Calculated properties

At the transition-state theory on rev-vdW-DF2//r2SCAN+rVV10 level, the etch step (*O)SiF3 + H2O(g) → *OH + SiF3(OH)(g) (H2O breaking the last Si-O back bond; once the site has reacted with 2 HF) on F/α-cristobalite SiO2(101) at a coverage of 4.9 nm⁻² (1.63 nm² cell) (remark: r2SCAN+rVV10 missed its lab check on barriers) shows a decadic logarithm of the barrier-crossing frequency per vacant site in s⁻¹ from the gas at 1 Torr and 25 °C of -10.4, a decadic logarithm of the barrier-crossing frequency per vacant site in s⁻¹ from the gas at 1 Torr and 250 °C of -5.2, a decadic logarithm of the barrier-crossing frequency per vacant site in s⁻¹ from the gas at 1 Torr and 600 °C of -2.2, a log10 k (k in s⁻¹, reaction from the adsorbed state, 25 °C) of -7.7, a log10 k (k in s⁻¹, reaction from the adsorbed state, 250 °C) of 0.7 and a log10 k (k in s⁻¹, reaction from the adsorbed state, 600 °C) of 5.2.
According to transition-state theory on rev-vdW-DF2//r2SCAN+rVV10, the reaction SbH3(g) → SbH2* + H* (dissociative adsorption) at two bonded surface atoms (bare Ge and bare Ge) on otherwise hydrogen-terminated Ge(110) surface (1.36 nm² cell) (remark: r2SCAN+rVV10 missed its lab check on barriers) has a log10 of the number of barrier crossings per second per free site from the gas at 1 Torr, 300 °C of 1.2, a log10 of the number of barrier crossings per second per free site from the gas at 1 Torr, 400 °C of 1.3, a log10 of the number of barrier crossings per second per free site from the gas at 1 Torr, 500 °C of 1.5, a log10 of the surface reaction rate constant in s⁻¹, starting from the adsorbed state, at 300 °C of 7.8, a log10 of the surface reaction rate constant in s⁻¹, starting from the adsorbed state, at 400 °C of 8.5 and a log10 of the surface reaction rate constant in s⁻¹, starting from the adsorbed state, at 500 °C of 9.0.
At the transition-state theory on rev-vdW-DF2//r2SCAN+rVV10 level, the reaction Si2H6(g) → SiH3* + SiH3* (dissociative adsorption) at two top atoms that surface each other across a trough (bare Si and bare Si) on otherwise H-covered Si(110) (1.25 nm² cell) (remark: r2SCAN+rVV10 missed its lab check on barriers; a barrierless path may exist) shows a log10 of the number of barrier crossings per second per free site from the gas at 1 Torr, 400 °C of 1.6, a log10 of the number of barrier crossings per second per free site from the gas at 1 Torr, 600 °C of 1.8, a log10 of the number of barrier crossings per second per free site from the gas at 1 Torr, 800 °C of 2.0, a log10 of the number of barrier crossings per second per free site from the gas at 1 Torr, 1000 °C of 2.2, a log10 of the surface reaction rate constant in s⁻¹, starting from the adsorbed state, at 400 °C of 9.0 and a log10 of the surface reaction rate constant in s⁻¹, starting from the adsorbed state, at 600 °C of 9.5.
According to transition-state theory on rev-vdW-DF2//r2SCAN+rVV10, the reaction Si3H8(g) + H* → SiH3* + Si2H6(g) (exchange with a surface group; the molecule's Si atom gives one of its own H atoms to the leaving group, and takes the surface's) at a surface Si atom on H-covered Si0.5Ge0.5(001)-2×1, strained to the lattice of Si (−2.0%) (2.36 nm² cell) (remark: not checked against measurements; a higher saddle may lie on the way; one random arrangement of the alloy) has a log10 of the number of barrier crossings per second per free site from the gas at 1 Torr, 400 °C of -9.6, a log10 of the number of barrier crossings per second per free site from the gas at 1 Torr, 600 °C of -7.0, a log10 of the number of barrier crossings per second per free site from the gas at 1 Torr, 800 °C of -5.4, a log10 of the number of barrier crossings per second per free site from the gas at 1 Torr, 1000 °C of -4.2, a log10 of the surface reaction rate constant in s⁻¹, starting from the adsorbed state, at 400 °C of -0.6 and a log10 of the surface reaction rate constant in s⁻¹, starting from the adsorbed state, at 600 °C of 2.5.
At the transition-state theory on HSE06-D3(BJ)//r2SCAN+rVV10 level, the ligand transfer F* + GeCl4 → Cl* + GeFCl3, which hands Cl to a top In atom (originally bonded to 6 F) on (01-12) InF3 surface (1.17 nm² cell) (remark: r2SCAN+rVV10 missed its lab check on barriers) shows a common logarithm of the reaction frequency per free site in s⁻¹ at 150 °C, gas supplied at 1 Torr of 3.1, a common logarithm of the reaction frequency per free site in s⁻¹ at 250 °C, gas supplied at 1 Torr of 2.7, a common logarithm of the reaction frequency per free site in s⁻¹ at 350 °C, gas supplied at 1 Torr of 2.5, a log10 of the surface reaction rate constant in s⁻¹ at 150 °C, from the adsorbed state of 10.8, a log10 of the surface reaction rate constant in s⁻¹ at 250 °C, from the adsorbed state of 11.2 and a log10 of the surface reaction rate constant in s⁻¹ at 350 °C, from the adsorbed state of 11.5.
According to transition-state theory on HSE06-D3(BJ)//r2SCAN+rVV10, the reaction N-SiH(NMe2)2* + N2H4 → N-SiH(NMe2)(NHNH2)* + HNMe2 (co-reactant's ligand exchange; following N-H* + SiH(NMe2)3 → N-SiH(NMe2)2* + HNMe2; the grafted Si is bonded to one NH of the surface) on NH2/NH-terminated β-Si3N4(0001) (6.0 NH2 nm⁻², 6.0 NH nm⁻²) (1.50 nm² cell) (remark: r2SCAN+rVV10 missed its lab check on barriers; a higher saddle may lie on the way) has a log10 of the number of barrier crossings per second per free site from the gas at 1 Torr, 100 °C of -13.8, a log10 of the number of barrier crossings per second per free site from the gas at 1 Torr, 200 °C of -10.6, a log10 of the number of barrier crossings per second per free site from the gas at 1 Torr, 300 °C of -8.6, a log10 of the number of barrier crossings per second per free site from the gas at 1 Torr, 400 °C of -7.1, a log10 of the surface reaction rate constant in s⁻¹, starting from the adsorbed state, at 100 °C of -8.6 and a log10 of the surface reaction rate constant in s⁻¹, starting from the adsorbed state, at 200 °C of -4.3.
At the transition-state theory on RPBE//r2SCAN+rVV10 level, the reaction SiH4(g) → SiH3* + H* (dissociative adsorption; SiH3 goes to the Ga adatom and H to the Ga rest atom) at an adatom and the nearest rest atom (bare Ga and bare Ga) on bare GaN(0001)-2×2 surface with Ga adatoms (1.05 nm² cell) (remark: r2SCAN+rVV10 missed its lab check on barriers; other bonds change too) shows a log10 of the number of barrier crossings per second per free site from the gas at 1 Torr, 700 °C of 0.6, a log10 of the number of barrier crossings per second per free site from the gas at 1 Torr, 900 °C of 1.1 and a log10 of the number of barrier crossings per second per free site from the gas at 1 Torr, 1100 °C of 1.4.
At the transition-state theory on HSE06-D3(BJ)//r2SCAN+rVV10 level, the reaction AsH3(g) → AsH2* + H* (dissociative adsorption; AsH2 goes to the Ga atom and H to the As atom) at a threefold atom at the trench's edge and the dimer atom that it bears (bare Ga and bare As) on clean GaAs(001)-β2(2×4) (2.55 nm² cell) (remark: r2SCAN+rVV10 missed its lab check on barriers) shows a log10 of the number of barrier crossings per second per free site from the gas at 1 Torr, 400 °C of 0.5, a log10 of the number of barrier crossings per second per free site from the gas at 1 Torr, 550 °C of 0.9, a log10 of the number of barrier crossings per second per free site from the gas at 1 Torr, 700 °C of 1.2, a log10 of the surface reaction rate constant in s⁻¹, starting from the adsorbed state, at 400 °C of 4.5, a log10 of the surface reaction rate constant in s⁻¹, starting from the adsorbed state, at 550 °C of 5.9 and a log10 of the surface reaction rate constant in s⁻¹, starting from the adsorbed state, at 700 °C of 6.9.